{"compound": "a-InGaZnO4 (cooling rate 3 K/ps)", "system": "O atom (bonded to 2 In, 1 Ga and 1 Zn at 1.90 to 2.25 Å), melt-quench model no. 7, without defects", "method": "LAK on r2SCAN geometries", "remark": "such values missed their lab check; a learned potential made the glass", "quadrupole coupling C_Q of ¹⁷O [MHz]": 4.09}
{"compound": "amorphous indium gallium zinc oxide with an atomic ratio of In:Ga:Zn = 1:3:2", "system": "O atom (bonded to 1 In and 3 Ga; to 3 Ga without the defect; 2.65 Å from the defect) at an O vacancy (charge 0; the missing O was bonded to 2 In and 1 Ga; nearest metals In at 1.6 Å, Ga at 1.9 Å, In at 2.0 Å, Ga at 3.2 Å and Ga at 3.2 Å)", "method": "LAK on r2SCAN geometries", "remark": "such values missed their lab check; a learned potential made the glass", "quadrupole coupling C_Q of ¹⁷O [MHz]": 3.75}
{"compound": "amorphous indium gallium zinc oxide with an atomic ratio of In:Ga:Zn = 3:1:1", "system": "O atom (bonded to 3 In and 1 Ga at 1.87 to 2.51 Å), melt-quench model no. 2, without defects", "method": "r2SCAN with semicore states", "remark": "such values missed their lab check; a learned potential made the glass", "quadrupole coupling C_Q of ¹⁷O [MHz]": 3.25}